a-SiO2 (4.1 OH/nm²), C atom (in a molecule with no bond to the surface; bonded to 3 H and C; one of 4 alike) of intact adsorbed SiH3(NiPr2), at a coverage of 0.69/nm² by r2SCAN on r2SCAN+rVV10 geometries (remark: one small patch, and a learned potential made the glass; the surface is metastable, as it has a lower form; at best metastable, as a reacted form is lower) => Bader charge of C (ground state) -0.01 e, Bader charge of C (with the core hole, counting its charge) -1.12 e, adsorbate's gain of Bader electrons with the core hole (which overstates the charge transfer) 0.05, range of the initial-state C 1s shifts over the like atoms (highest less lowest) 0.60 eV